Calculated properties

SrSn2Se3, (010) surface slab, thickness ≈ 11 Å, indices referred to the ordered cell / hybrid DFT (HSE06) / E_vac − E_CBM: 3.40 eV
Pt3TiTeSe7 (Cm), sheet, 1 layer / TASK (remark: doubtful) / E_vac − E_CBM: 4.83 eV